RPBE predicts that substitutional Ti on Si sites at the (114)[1-10] symmetric tilt grain boundary of C11b-MoSi2 (one impurity atom per 0.81 nm²) (remark: not checked against measurements) has an impurity segregation energy at the most favourable site with respect to a substitutional lattice site in bulk MoSi2 (negative = exothermic) of -1.40 eV.